Computed values

At the PBEsol level, K substituting for Gd (site 1 of 2) in gadolinia in Ia-3 (sublattice concentration 1/16) shows a lattice constant a of 10.75 Å, a mean distance from the doped site to its 6 nearest neighbours of 2.615 Å and a change in volume per atom of 0.859 %.